First-principles data

r2SCAN+rVV10 predicts that a free-standing (100) film of 8 cation layers cut from anatase (I41/amd) TiO2 (2×1 cell, with 7 H2O taken up on each face per 72 Å² cell) (remark: not checked against measurements) has an interlayer separation Δz between cation planes 1 and 2 (plane 1 at the surface, two-face average) of 1.838 Å, an interlayer separation Δz between cation planes 2 and 3 (plane 1 at the surface, two-face average) of 1.931 Å, an interlayer separation Δz between cation planes 3 and 4 (plane 1 at the surface, two-face average) of 1.862 Å and an interlayer separation Δz between cation planes 4 and 5 (plane 1 at the surface, two-face average) of 1.913 Å. r2SCAN+rVV10 gives an unsupported (101) nanosheet comprising 3 cationic layers of t-HfO₂ (P42/nmc) (indices referred to a 3.6 × 3.6 × 5.2 Å cell, in-plane lattice parameters optimized, as-cut areas used, clean surfaces) (remark: not checked against measurements; the film left that phase as it relaxed, and what it became depends on the search) an interlayer separation Δz between cation planes 1 and 2 (plane 1 at the surface, two-face average) of 3.021 Å. r2SCAN+rVV10 predicts that an unsupported (100) nanosheet comprising 8 cationic layers of t-ZrO₂ (P42/nmc) (clean surfaces, biaxial strain ε = -3%, indices of the 3.6 × 3.6 × 5.2 Å bulk cell) (remark: not checked against measurements; the film left that phase as it relaxed, and what it became depends on the search) has an interlayer separation Δz between cation planes 1 and 2 (plane 1 at the surface, two-face average) of 1.667 Å, an interlayer separation Δz between cation planes 2 and 3 (plane 1 at the surface, two-face average) of 2.021 Å, an interlayer separation Δz between cation planes 3 and 4 (plane 1 at the surface, two-face average) of 2.013 Å and an interlayer separation Δz between cation planes 4 and 5 (plane 1 at the surface, two-face average) of 1.953 Å. r2SCAN+rVV10 predicts that a freestanding (0001)-oriented film of wurtzite AlN (P63mc, 6 cation layers thick) (2×2 cell, with 1 × (N³⁻ added on the positive face and N³⁻ taken off on the negative face) per 33 Å² cell) (remark: not checked against measurements) has a d_1,2 (cation layers numbered from the P+ surface) of 2.479 Å, a d_2,3 (cation layers numbered from the P+ surface) of 2.484 Å, a d_3,4 (cation layers numbered from the P+ surface) of 2.483 Å, a d_4,5 (cation layers numbered from the P+ surface) of 2.484 Å and a d_5,6 (cation layers numbered from the P+ surface) of 2.459 Å. r2SCAN+rVV10 gives a Pca2_1 Hf₀.₅Zr₀.₅O₂ (111) slab in vacuum (5 cation layers) (polar axis along c, alternating Hf and Zr planes, 4 H₂O adsorbed on each surface and 1 H⁺ transferred from the positive to the negative surface per 45 Å² cell) (remark: not checked against measurements) a d_1,2 (cation layers numbered from the P+ surface) of 2.933 Å, a d_2,3 (cation layers numbered from the P+ surface) of 2.940 Å, a d_3,4 (cation layers numbered from the P+ surface) of 2.945 Å and a d_4,5 (cation layers numbered from the P+ surface) of 2.939 Å. r2SCAN+rVV10 gives a substrate-free film of 11 cation planes cut parallel to (210) from a halite-type MgO crystal (Fm-3m) (no adsorbates) (remark: not checked against measurements) an interlayer separation Δz between cation planes 1 and 2 (plane 1 at the surface, two-face average) of 0.955 Å, an interlayer separation Δz between cation planes 2 and 3 (plane 1 at the surface, two-face average) of 0.734 Å, an interlayer separation Δz between cation planes 3 and 4 (plane 1 at the surface, two-face average) of 1.080 Å, an interlayer separation Δz between cation planes 4 and 5 (plane 1 at the surface, two-face average) of 0.909 Å and an interlayer separation Δz between cation planes 5 and 6 (plane 1 at the surface, two-face average) of 0.936 Å. r2SCAN+rVV10 predicts that a free-standing (110) film of 5 cation layers cut from zinc blende (F-43m) ZnO (orientation given in the axes of a 4.5 × 4.5 × 4.5 Å cell, both faces clean) (remark: not checked against measurements) has an interlayer separation Δz between cation planes 1 and 2 (plane 1 at the surface, two-face average) of 1.343 Å and an interlayer separation Δz between cation planes 2 and 3 (plane 1 at the surface, two-face average) of 1.648 Å. r2SCAN+rVV10 gives a free-standing β-Ga₂O₃ (100) slab (C2/m phase) with 6 cation layers (indexed with a = 12.2 Å, b = 3.0 Å, c = 5.8 Å, (2×1) slab, each surface with 2 adsorbed HCl per 35 Å²) (remark: not checked against measurements) an interlayer separation Δz between cation planes 1 and 2 (plane 1 at the surface, two-face average) of 2.981 Å, an interlayer separation Δz between cation planes 2 and 3 (plane 1 at the surface, two-face average) of 2.989 Å and an interlayer separation Δz between cation planes 3 and 4 (plane 1 at the surface, two-face average) of 2.967 Å. r2SCAN+rVV10 predicts that an isolated slab of 6 cation layers cleaved from bulk rutile SnO₂ (P42/mnm) along the (101) plane (peroxide-type oxygen adsorption on both sides, 1 O per side per 27 Å² cell) (remark: not checked against measurements) has an interlayer separation Δz between cation planes 1 and 2 (plane 1 at the surface, two-face average) of 2.629 Å, an interlayer separation Δz between cation planes 2 and 3 (plane 1 at the surface, two-face average) of 2.661 Å and an interlayer separation Δz between cation planes 3 and 4 (plane 1 at the surface, two-face average) of 2.652 Å.